First-principles data

| Formula | Symmetry | System | Method | Remark | Result |
|---|---|---|---|---|---|
| Ta10IrPd | P-1 | - | DFT (PBEsol) | - | atomic volume 17 Å³ per atom |
| triclinic TiGeSe₆ | P1̄, triclinic | vanadium substituting for Ti, 1 in 4 | HSE06+D3(BJ) | - | energy of substitution 1.2 eV |
| monoclinic Zr₄Ta₂C₅ (010) surface | C2/m, monoclinic | 9.7 Å film | BLYP | doubtful: it includes the strain energy of another functional's geometry | surface energy 3.1 J/m² |
| tetragonal Ti₂TaMo₃ (110) surface | P4mm, tetragonal | 4.4 Å film | DFT (PBEsol) | - | N(E) within ~0.2 eV of EF 1.403 states/eV per atom |
| hexagonal ScZnGe | P6₃/mmc, hexagonal | Sb substituting for Ge (SbGe), 1 in 12 | DFT (r2SCAN) | - | unit-cell edge length a 4.117 angstrom; unit cell dimension c 14.69 angstrom; ⟨dNN⟩ (dopant site, 3-fold coordination) 2.603 angstrom; change in average atomic volume 1.596 % |
| tetragonal TiAuIn₂ | P4/mmm, tetragonal | Pb substituting for In (PbIn), 1 in 16 | r2SCAN+SOC | - | N(E) within ~0.4 eV of EF 0.516 states/eV per atom |
| monoclinic Ba₃Zn₂P₄ | C2/m, monoclinic | - | SevenNet-l3i5 (machine-learned potential) | - | E_form -0.9 eV per atom |
| BaBiSe3 | P-1 | neutral Ba interstitial, 30-atom cell, from the pure elements | hybrid DFT (HSE06) | doubtful: it includes the strain energy of another functional's geometry | E_form -1.0 eV |
| tetragonal Co₂CuSi₂ | P4/mbm, tetragonal | Ga substituting for Si (GaSi), 1 in 12 | PBEsol+DMFT | - | largest persistent d-electron local moment in the paramagnet 0.083 Bohr magnetons; maximum instantaneous local moment of a d shell 1.308 Bohr magnetons |
| Ba2InO3Cl | P4/nmm | (100) surface, 6.3 Å film | DFT (PBEsol) | - | E_vac − E_VBM 4.5 eV |
| tetragonal K₄W₂OCl₁₀ | I4/mmm, tetragonal | neutral K vacancy defect (VK) (10-fold site), 34-atom cell, from the pure elements | DFT (LDA) | doubtful: it includes the strain energy of another functional's geometry | E_form 2.8 eV |
| SrMg2V2O8 | R3m | - | DFT (r2SCAN) | - | atomic volume 12 Å³ per atom |
| triclinic Tl₂SiSe₃ | P1̄, triclinic | I substituting for Se (ISe) (site 3 of 3), 5.56% I | DFT (PBEsol) | doubtful | cell spin magnetic moment 0.500 Bohr magnetons; largest local spin magnetic moment μ_spin 0.057 Bohr magnetons |
| monoclinic SnPb₂Ge₂Si | Cm, monoclinic | - | AM05 | - | calculated band gap 0.0 eV |
| tetragonal VCr₄Al | P4/mmm, tetragonal | - | DFT (LDA) | - | calculated band gap 0.0 eV |
| orthorhombic Ca₃SiO | Imma, orthorhombic | Cr substituting for Ca (CrCa) (10-fold site), 16.7% Cr | Hartree-Fock | doubtful: the cell isn't fully relaxed | cell spin magnetic moment 4 Bohr magnetons; largest local spin magnetic moment μ_spin 3.666 Bohr magnetons |
| H₄NI phase III | - | two-dimensional structure, 2 layers | HSE06+D3 | - | CBM depth below vacuum 2.3 eV |
| tetragonal MoWB | P4/mbm, tetragonal | - | r2SCAN+SOC | - | calculated band gap 0.0 eV |
| trigonal NiAuSnSb | P3m1, trigonal | - | DFT (r2SCAN) | - | atomic volume 20 Å³ per atom |
| triclinic Re₂SSe₃ | P1̄, triclinic | P substituting for Se (PSe) (site 2 of 3), 1 in 18 | rVV10 | - | calculated HOMO-LUMO gap 0.206 eV |
| tetragonal Ta₃V₄Sn | P4/mmm, tetragonal | - | MS-B86bl | - | N(E) within ~0.4 eV of EF 1.152 states/eV per atom |
| Pt₂Zn₄AlSi | - | thin (112̄0)-oriented layer, about 10 Å thick (on the ordered crystal's own axes), with Ni for the outermost Pt | hybrid DFT (HSE06) | - | work function 4.7 eV |
| AgFeO₂ (silver ferrite) | - | thin (001)-oriented layer, about 10 Å thick (on the ordered crystal's own axes), with Cu for the outermost Ag | hybrid DFT (HSE06) | - | N(E) within ~0.2 eV of EF 0.056 states/eV per atom; spin polarisation in the vicinity of the Fermi level 96.39 %; largest local spin magnetic moment μ_spin 3.974 Bohr magnetons |
| Cd2SiO4 | Fddd | (001) surface, 8.9 Å film | hybrid DFT (HSE06) | - | average nearest-neighbor distance 1.810 angstrom; slab thickness between the outermost nuclei 7.529 angstrom; minimum atomic pair distance r_min 1.634 angstrom |
| Co4Pt5Ni4 | I4/m | - | EAM (force field) | - | lowest optical phonon frequency at Γ (imaginary shown as negative) 64.90 cm-1 |
| tetragonal MgYSn₂ (100) surface | I4/mmm, tetragonal | 4.5 Å film | DFT (PBEsol) | doubtful | N(E) within ~0.2 eV of EF 0.969 states/eV per atom |
| monoclinic Pt₂AuZn₆ | C2/m, monoclinic | - | BEEF-vdW | - | N(E) within ~0.2 eV of EF 0.266 states/eV per atom |
| Sn2Ge6Se3STe4 | Pm | - | DFT (PBEsol) | - | excess enthalpy over a mechanical mixture of R3m SnGe₃Se₂Te₂ and R3m SnGe₃S₂Te₂ 0.758 meV per atom |
| monoclinic HfZrGe₂O₈ | Pm, monoclinic | neutral O vacancy defect (VO) (site 6 of 8), 24-atom cell, from the pure elements | hybrid DFT (HSE06) | doubtful: it includes the strain energy of another functional's geometry | E_form 4.7 eV |
| Pd2AuZn3 | P4/mmm | neutral Au-on-Pd antisite, 24-atom cell | r2SCAN+SOC | - | N(E) within ~0.4 eV of EF 0.299 states/eV per atom |
| orthorhombic BaPdS₂ (110) surface | Cmcm, orthorhombic | 17.0 Å film | DFT (r2SCAN) | - | E_vac − E_VBM 3.4 eV |
| Hf2C | R-3m | - | DFT (r2SCAN) | - | atomic volume 16 Å³ per atom |